Calculated properties

| Crystal | Symmetry | System | Method | Remark | Result |
|---|---|---|---|---|---|
| La2NiS4 | I4/mmm | -3% uniaxial strain along [001], other dimensions held | PBE | - | density of states within about 0.2 eV of the Fermi level 0.699 states/eV per atom; spin polarisation near the Fermi level -52.33 %; largest spin moment on one atom 0.703 μB; energy relative to the unstrained cell 6.991 meV/atom; uniaxial stress, positive in tension -3.348 GPa |
| cadmium selenide | Fm-3m | - | PW91 | doubtful | density of states within about 0.2 eV of the Fermi level 0.187 states/eV per atom |
| CMoNNb | C2 | - | PBE | - | density of states within about 0.2 eV of the Fermi level 0.170 states/eV per atom |
| C54-titanium disilicide | - | pressurized to 6 GPa | LDA | - | density of states within about 0.2 eV of the Fermi level 0.350 states/eV per atom |
| CNTaW | Pmm2 | - | PW91 | - | density of states within about 0.2 eV of the Fermi level 0.093 states/eV per atom |
| NiSi4Ti | R-3m | - | PBE | - | density of states within about 0.2 eV of the Fermi level 0.343 states/eV per atom |
| NiRu | R-3m | - | WC | - | density of states within about 0.2 eV of the Fermi level 1.415 states/eV per atom; mean Fermi velocity 3.418 10⁵ m/s |
| FeHfO6Sr2 | Fm-3m | - | LAK | - | density of states within about 0.2 eV of the Fermi level 0.432 states/eV per atom; spin polarisation near the Fermi level -100 %; largest spin moment on one atom 1.793 μB |
| CCrNbSi | R3m | +2% isotropic strain within the (0001) plane | PBE | - | density of states within about 0.2 eV of the Fermi level 0.647 states/eV per atom; mean Fermi velocity 3.016 10⁵ m/s; spin polarisation near the Fermi level 2.94 %; largest spin moment on one atom 1.852 μB |
| HfWN2 | P-6m2 | +1.5% biaxial strain in the (0001) plane | LAK | - | density of states within about 0.2 eV of the Fermi level 0.249 states/eV per atom; mean Fermi velocity 2.676 10⁵ m/s |
| rock-salt aluminum arsenide | Fm-3m | - | revPBE+D3(BJ) | - | density of states within about 0.2 eV of the Fermi level 0.366 states/eV per atom; mean Fermi velocity 7.645 10⁵ m/s |
| B2 RuTi | Pm-3m | pressurized to 2 GPa | r2SCAN | - | density of states within about 0.2 eV of the Fermi level 0.233 states/eV per atom; mean Fermi velocity 7.042 10⁵ m/s |